{"formula": "tetragonal Ca₂SnO₄", "sg": "I4/mmm", "xc": "HSE", "remark": "doubtful: it includes the strain energy of another functional's geometry", "enthalpy of formation [eV/atom]": -2.4}
{"formula": "Cd3PbSeTe3", "sg": "P3m1", "xc": "HSE", "enthalpy of formation [eV/atom]": -0.5}
{"formula": "tetragonal MgZn₂HgSe₄", "sg": "I4̄", "xc": "PET-MAD-S 1.6+D3(BJ) (machine-learned potential)", "enthalpy of formation [eV/atom]": -0.8}
{"formula": "hexagonal SrCuSi", "sg": "P6₃/mmc", "xc": "vdW-DF3-opt1", "enthalpy of formation [eV/atom]": -0.4}
{"formula": "tetragonal MnCo₅Ga₂", "sg": "I4/mmm", "xc": "OFR2", "remark": "doubtful: it includes the strain energy of another functional's geometry", "enthalpy of formation [eV/atom]": -0.1}
{"formula": "monoclinic Ta₂TiVC₃", "sg": "Cm", "xc": "r²SCAN", "enthalpy of formation [eV/atom]": -0.8}
{"formula": "monoclinic Au₈Zn₂Tl", "sg": "C2/m", "xc": "GGA-PBEsol", "enthalpy of formation [eV/atom]": -0.1}
{"formula": "orthorhombic SnMoS₄", "sg": "Pmma", "xc": "optB88-vdW", "remark": "doubtful: it includes the strain energy of another functional's geometry", "enthalpy of formation [eV/atom]": -0.6}
{"formula": "trigonal SnMo₂S₃Se₃", "sg": "P3m1", "xc": "SCAN", "remark": "doubtful: it includes the strain energy of another functional's geometry", "enthalpy of formation [eV/atom]": -0.5}
{"formula": "Co3P2O8", "sg": "Cmce", "xc": "r²SCAN", "enthalpy of formation [eV/atom]": -1.9}
{"formula": "Mn3Pb", "sg": "P4mm", "xc": "GGA-PBEsol", "enthalpy of formation [eV/atom]": 0.4}
{"formula": "Cr2AgCu", "sg": "P4/mmm", "xc": "GGA-PBEsol", "enthalpy of formation [eV/atom]": 0.4}